Computed values

We ran DFT-PBEsol on cobalt at a coherent Σ3 (111)[1-10] twin boundary in face-centered cubic rhodium (solute coverage 1.33 atoms/nm²) (remark: the same calculation in r2SCAN missed its lab check) and found that its E_seg at the most stable site (reference: most stable site in bulk Rh, negative = bound) is -0.07 eV.